bare Cu(111), AlCl3 adsorbed, 0.88 nm² cell, gas at 10 Pa | transition-state theory on rev-vdW-DF2//r2SCAN+rVV10 (remark: this method missed its lab check on desorption) | log10 of the equilibrium fractional coverage by the intact molecule at 250 °C, ignoring reactions -0.8
bare (0001) face of ruthenium, tetrakis(dimethylamido)hafnium adsorbed on a full inhibitor layer of bis(dimethylamino)dimethylsilane (bound by SiMe2(NMe2)2 → SiC6H17N2* + ½ H2; 1.9 per nm²), 1.57 nm² cell, gas at 10 Pa | transition-state theory on r2SCAN+rVV10 (remark: not checked against measurements; with estimated vibrations) | log10 of the equilibrium fractional coverage by the intact molecule at 250 °C, ignoring reactions -9.0
OH-terminated amorphous Al2O3 (7.2 OH nm⁻²), MoO2Cl2 adsorbed on a full inhibitor layer of aniline (bound by aniline + OH* → C6H6N* + H2O; 4.5 per nm²), less one molecule per cell,, 1.11 nm² cell, gas at 10 Pa | transition-state theory on optB88-vdW//r2SCAN+rVV10 (remark: not checked against measurements; one patch of a glass that a learned potential made; the slab has a lower form; with estimated vibrations) | log10 of the equilibrium fractional coverage by the intact molecule at 400 °C, ignoring reactions -9.0
amorphous HfO2 with 6.7 OH per nm², methylsilane adsorbed, 1.19 nm² cell, gas at 10 Pa | transition-state theory on HSE06-D3(BJ)//r2SCAN+rVV10 (remark: not checked against measurements; one patch of a glass that a learned potential made) | log10 of the equilibrium fractional coverage by the intact molecule at 250 °C, ignoring reactions -5.1
Cu2O(100) with 5.6 bridging OH per nm² (a model of copper's native oxide), MoCl5 adsorbed on a full inhibitor layer of bis(dimethylamino)dimethylsilane (bound by SiMe2(NMe2)2 + H* → SiC4H12N* + C2H7N; 1.4 per nm²), less one molecule per cell,, 1.43 nm² cell, gas at 10 Pa | transition-state theory on rev-vdW-DF2//r2SCAN+rVV10 (remark: not checked against measurements; with estimated vibrations) | log10 of the equilibrium fractional coverage by the intact molecule at 400 °C, ignoring reactions 0.0
bare Mo(110), GaCl3 adsorbed on a full inhibitor layer of butanethiol (bound by BuSH → C4H9S* + ½ H2; 5.9 per nm²), 1.54 nm² cell, gas at 10 Pa | transition-state theory on r2SCAN+rVV10 (remark: not checked against measurements; with estimated vibrations) | log10 of the equilibrium fractional coverage by the intact molecule at 250 °C, ignoring reactions -8.8
a-Si3N4 with 4.3 NH2/nm² and 4.3 NH/nm², Mo(CO)6 adsorbed on a full inhibitor layer of pivalic acid (bound by tBuCOOH + NH2* → C5H9O2* + NH3; 3.4 per nm²), less one molecule per cell,, 1.16 nm² cell, gas at 10 Pa | transition-state theory on rev-vdW-DF2//r2SCAN+rVV10 (remark: not checked against measurements; one patch of a glass that a learned potential made; the slab has a lower form; with estimated vibrations) | log10 of the equilibrium fractional coverage by the intact molecule at 250 °C, ignoring reactions -8.4
pristine TiN(100), MoCl5 adsorbed on a full inhibitor layer of HCOOH (bound by HCOOH → CHO2* + ½ H2; 5.6 per nm²), less one molecule per cell,, 1.78 nm² cell, gas at 10 Pa | transition-state theory on r2SCAN+rVV10 (remark: not checked against measurements; with estimated vibrations) | log10 of the equilibrium fractional coverage by the intact molecule at 400 °C, ignoring reactions 0.0
m-ZrO2(-111) hydroxylated with 4.5 bridging OH nm⁻², tetrakis(dimethylamido)hafnium adsorbed on a full inhibitor layer of acetylacetone (enol) (bound by Hacac + OH* → C5H7O2* + H2O; 3.0 per nm²), 1.33 nm² cell, gas at 10 Pa | transition-state theory on ωB97M-V//r2SCAN+rVV10 (remark: not checked against measurements; with estimated vibrations) | log10 of the equilibrium fractional coverage by the intact molecule at 250 °C, ignoring reactions -9.5
OH-terminated amorphous Ta2O5 (4.7 OH nm⁻²), bis(ethylcyclopentadienyl)ruthenium adsorbed on a full inhibitor layer of bis(dimethylamino)dimethylsilane (bound by SiMe2(NMe2)2 + H* → SiC4H12N* + C2H7N; 3.1 per nm²), less one molecule per cell,, 1.27 nm² cell, gas at 10 Pa | transition-state theory on HSE06-D3(BJ)//r2SCAN+rVV10 (remark: not checked against measurements; one patch of a glass that a learned potential made; the slab has a lower form; with estimated vibrations) | log10 of the equilibrium fractional coverage by the intact molecule at 250 °C, ignoring reactions -7.4
bare Co(0001), bis(cyclopentadienyl)cobalt adsorbed, 0.84 nm² cell, gas at 10 Pa | transition-state theory on optB88-vdW//r2SCAN+rVV10 (remark: not checked against measurements; crowded by its periodic images; the adsorbed molecule has a nearly broken bond) | log10 of the equilibrium fractional coverage by the intact molecule at 250 °C, ignoring reactions -0.5
H/Si(100)-(2×1) at one H per dimer atom, bis(ethylbenzene)molybdenum adsorbed, 1.18 nm² cell, gas at 10 Pa | transition-state theory on HSE06-D3(BJ)//r2SCAN+rVV10 (remark: not checked against measurements; a structure isn't fully relaxed; an electron probably moves on adsorption; crowded by its periodic images) | log10 of the equilibrium fractional coverage by the intact molecule at 250 °C, ignoring reactions -6.1
methylated amorphous SiO2 (a model of SiOCH), with 2.8 Si-CH3 and 1.4 OH per nm², butanethiol adsorbed, 1.45 nm² cell, gas at 10 Pa | transition-state theory on optB88-vdW//r2SCAN+rVV10 (remark: not checked against measurements; one patch of a glass that a learned potential made; the slab may have a lower form) | log10 of the equilibrium fractional coverage by the intact molecule at 250 °C, ignoring reactions -4.4
OH-terminated a-WO3 (4.1 OH/nm²) as a model for tungsten native oxide, tricarbonyl(trimethylenemethane)ruthenium adsorbed on a full inhibitor layer of acetic acid (bound by AcOH + OH* → C2H3O2* + H2O; 3.4 per nm²), less one molecule per cell,, 1.46 nm² cell, gas at 10 Pa | transition-state theory on r2SCAN+rVV10 (remark: not checked against measurements; one patch of a glass that a learned potential made; with estimated vibrations) | log10 of the equilibrium fractional coverage by the intact molecule at 250 °C, ignoring reactions -6.9
bare (110) face of tungsten, (cyclopentadienyl)tris(dimethylamido)hafnium adsorbed, 1.13 nm² cell, gas at 10 Pa | transition-state theory on rev-vdW-DF2//r2SCAN+rVV10 (remark: this method missed its lab check on desorption; crowded by its periodic images; the adsorbed molecule has a nearly broken bond) | log10 of the equilibrium fractional coverage by the intact molecule at 250 °C, ignoring reactions 0.0
Si0.5Ge0.5(100)-(2×1), with one Cl on each dimer atom, Si2H6 adsorbed, 1.22 nm² cell, gas at 10 Pa | transition-state theory on HSE06-D3(BJ)//r2SCAN+rVV10 (remark: not checked against measurements; a lower, reacted state exists; one random arrangement of the alloy) | log10 of the equilibrium fractional coverage by the intact molecule at 250 °C, ignoring reactions -8.4
a-TiO2 slab with 4.1 OH per nm² following Mo(CO)6 → Mo(CO)5(ads) + CO(g), H2 adsorbed, 1.46 nm² cell, gas at 10 Pa | transition-state theory on ωB97M-V//r2SCAN+rVV10 (remark: not checked against measurements; one patch of a glass that a learned potential made) | log10 of the equilibrium fractional coverage by the intact molecule at 250 °C, ignoring reactions -7.3
bare (111) face of platinum, HfCl4 adsorbed on a full inhibitor layer of (dimethylamino)trimethylsilane (bound by SiMe3(NMe2) → SiC5H14N* + ½ H2; 1.8 per nm²), 1.67 nm² cell, gas at 10 Pa | transition-state theory on rev-vdW-DF2//r2SCAN+rVV10 (remark: not checked against measurements; it binds more strongly between the inhibitors; rates may be too high at low temperature; with estimated vibrations) | log10 of the equilibrium fractional coverage by the intact molecule at 250 °C, ignoring reactions -9.6
unpassivated (010)-oriented NiSi (Pnma axes, with b the smallest lattice constant), (dimethylamino)trimethylsilane adsorbed, 1.13 nm² cell, gas at 10 Pa | transition-state theory on r2SCAN+rVV10 (remark: not checked against measurements; the slab has a lower form) | log10 of the equilibrium fractional coverage by the intact molecule at 250 °C, ignoring reactions -0.9
bare TiSi2(001) in the C54 phase, MoO2Br2 adsorbed, 1.57 nm² cell, gas at 10 Pa | transition-state theory on rev-vdW-DF2//r2SCAN+rVV10 (remark: not checked against measurements; includes a rearrangement of the surface; the slab has a lower form) | log10 of the equilibrium fractional coverage by the intact molecule at 250 °C, ignoring reactions 0.0
OH-terminated amorphous InGaZnO4 (6.9 OH nm⁻²), MoO2Cl2 adsorbed on a full inhibitor layer of (dimethylamino)trimethylsilane (bound by SiMe3(NMe2) + H* → SiC3H9* + C2H7N; 3.4 per nm²), 1.16 nm² cell, gas at 10 Pa | transition-state theory on rev-vdW-DF2//r2SCAN+rVV10 (remark: not checked against measurements; one patch of a glass that a learned potential made; the slab has a lower form; with estimated vibrations) | log10 of the equilibrium fractional coverage by the intact molecule at 400 °C, ignoring reactions -11.4